Calculated properties

Crystal; Symmetry; System; Theory; Remark; Result
Cs2NaAlF6; Fm-3m; neutral F vacancy, 40-atom cell; mTASK; -; "total spin magnetic moment of the cell 0.994 μB; maximum spin magnetic moment on a single atom 0.095 μB"
WCr2PtN; P4/mmm; neutral Cr vacancy, 40-atom cell; DFT (r2SCAN); doubtful; total spin magnetic moment of the cell 1.072 μB
monoclinic MnO4Ti; #13; neutral Ti vacancy defect (Vac_Ti), 24-atom simulation cell; DFT (r2SCAN); not the ground state; "total spin magnetic moment of the cell 8 μB; maximum spin magnetic moment on a single atom 2.412 μB"
rhombohedral As4Ga7P3; #160; neutral As vacancy defect (Vac_As) (site 2 of 4), 42-atom simulation cell; r2SCAN+D4; doubtful: the moment doesn't fit the electron count, so bands are partly filled on this k-mesh; "total spin magnetic moment of the cell 0.625 μB; maximum spin magnetic moment on a single atom 0.062 μB"
monoclinic CuKMgS2; #13; neutral Cu on the Mg site (Cu_Mg), 40-atom simulation cell; DFT (PBEsol); doubtful: it relaxed to a cell whose proportions differ from the given one's by over 8%; "total spin magnetic moment of the cell 1 μB; maximum spin magnetic moment on a single atom 0.274 μB"
LiNbO3-type MgO3Ti; #161; W incorporated on the Ti sublattice (W_Ti), site fraction 1/8; TPSS; -; "total spin magnetic moment of the cell 2 μB; maximum spin magnetic moment on a single atom 1.082 μB"
ilmenite-type CaO3Sn; -; Na incorporated on the Ca sublattice (Na_Ca), site fraction 1/8; DFT (PBEsol); -; "total spin magnetic moment of the cell 1 μB; maximum spin magnetic moment on a single atom 0.068 μB"
orthorhombic MgO3Si; #44; neutral Mg on the Si site (Mg_Si) (site 1 of 2), 30-atom simulation cell; mTASK; -; "total spin magnetic moment of the cell 1.998 μB; maximum spin magnetic moment on a single atom 0.364 μB"